Computed values

When the (0001) surface plane of In2Pd3S2 (space group R-3m, #166) is calculated with r²SCAN, the work function φ is 4.8 eV. When CdGeSe3 (space group C222) is calculated with HSE06, the calculated min. direct gap is 1.89 eV. When AlRhO3 (space group C2/m) is calculated with r2SCAN, quasi-harmonic to first order, the α_V/3 at 300 K (r2SCAN) is 3.2 10⁻⁶/K, the r²SCAN mean coefficient of linear thermal expansion (CLTE) between 300 and 1000 K is 4.7 10⁻⁶/K, the r2SCAN Grüneisen parameter γ at 300 K is 0.70 and the r2SCAN thermal pressure coefficient at 300 K is 1.87 MPa/K. When FeGdMnO5 (space group Pbam, #55) is calculated with HSE06, on the structure from r2SCAN, of the electrons alone, at long wavelengths, the HSE06-calculated refractive-index anisotropy Δn is 0.236 and the n_HSE06 is 2.310. When strontium metasilicate (space group Pm-3m, #221) is calculated with HSE06, the calculated min. direct gap is 5.53 eV, the calculated E_g (with SOC) is 4.84 eV, the crystal density is 5.59 g cm⁻³ and the energy above the lowest-energy combination of other phases is 310 meV atom⁻¹. Experiment gives SrSiO3 (monoclinic, C2/c) a density of 3.65 g/cm³. We ran r2SCAN+rVV10 on the (0001) surface of Na2Ca2N (space group P-3m1) and found that its work function φ is 3.6 eV. When ScTiCoZn (space group F-43m) is calculated with r2SCAN, quasi-harmonic to first order, the α_V/3 at 300 K (r2SCAN) is 10.2 10⁻⁶/K, the r²SCAN mean coefficient of linear thermal expansion (CLTE) between 300 and 1000 K is 10.7 10⁻⁶/K, the r2SCAN Grüneisen parameter γ at 300 K is 1.31 and the r2SCAN thermal pressure coefficient at 300 K is 3.26 MPa/K. We ran r2SCAN+U on Cr2Ge2Ni2O9 (space group P-3c1, #165) (temperature: 300) (remark: without scattering by spins) and found that its maximum directional κ_L at 300 K from the r2SCAN+U phonon Boltzmann transport equation is 23.79 W/m·K, its orientation-averaged κ_ph at 300 K with all elements monoisotopic (Boltzmann transport, r2SCAN with a Hubbard U correction) is 22.79 W/m·K, its κ_ph,a (300 K, r2SCAN+U BTE) is 21.53 W/m·K, its κ_lat,b (300 K, BTE, r²SCAN+U) is 21.53 W/m·K and its lattice thermal conductivity along the c axis at 300 K (BTE, r2SCAN+U) is 23.79 W/m·K.